At the r2SCAN level, In1 O6 Sr2 Ta1 (R-3, rhombohedral) shows a net magnetization of 0.00 Bohr magnetons per atom. At the PBE+U level, Ba2 Fe6 O11 (R3, rhombohedral) shows a net magnetization of 0.00 Bohr magnetons per atom. According to r2SCAN, As1 Na1 Se2 (C2/c, monoclinic) has a net magnetization of 0.00 Bohr magnetons per atom. According to r2SCAN, La1 O6 Ru1 Ti1 (P4_2/m, tetragonal) has a net magnetization of 0.00 Bohr magnetons per atom. According to r²SCAN+rVV10, Cs1 Sc1 Se3 Sn1 (Cmcm, orthorhombic) has a net magnetization of 0.00 Bohr magnetons per atom. At the r²SCAN+rVV10 level, ZrTeI (F-43m) shows a net magnetization of 0.00 Bohr magnetons per atom. According to r2SCAN, Co3 Si2 Ta1 (P6/mmm, hexagonal) (remark: the magnetic order is undecided) has a net magnetization of 0.00 Bohr magnetons per atom. According to r²SCANh, TaNbO2N2 (Pc) has a net magnetization of 0.00 Bohr magnetons per atom. According to r²SCAN+U, F7 Mn1 Rb1 Zr1 (Cmcm, orthorhombic) (remark: the magnetic order is undecided) has a net magnetization of 0.00 Bohr magnetons per atom. At the r2SCAN level, half-Heusler TiCoAs (F-43m, cubic) shows a net magnetization of 0.00 Bohr magnetons per atom. At the PBE level, Br5 Re3 S2 (I-4, tetragonal) shows a net magnetization of 0.00 Bohr magnetons per atom. According to r2SCAN, Ge1 S2 Zn1 (P6_3mc, hexagonal) has a net magnetization of 0.00 Bohr magnetons per atom. At the r2SCAN level, CsNaTe (P4/nmm) shows a net magnetization of 0.00 Bohr magnetons per atom. According to r2SCAN, C2 U1 W1 (Pnma, orthorhombic) has a net magnetization of 0.00 Bohr magnetons per atom. At the r2SCAN level, Ra4 Se2 Sn1 (I4_1/amd, tetragonal) shows a net magnetization of 0.00 Bohr magnetons per atom. According to PBE+U, orthorhombic lanthanum manganite has a net magnetization of 0.80 Bohr magnetons per atom.